Computed values

r2SCAN+rVV10 run on silanol-terminated SiO₂ (α-cristobalite, (101) face) with 4.9 single ≡Si–OH sites per nm², surface O atom (bonded to H and Si, and to Ga of the adsorbate; 0.1 Å above the adsorbate-free surface's top heavy atom) beside intact adsorbed Ga(NMe2)3, surface coverage 0.61 nm⁻² (remark: at best metastable, as a reacted form is lower) finished: internuclear distance of the oxygen-hydrogen bond = 0.98 Å, internuclear distance of the oxygen-silicon bond = 1.66 Å, substrate–adsorbate bond distance d(O–Ga) = 2.08 Å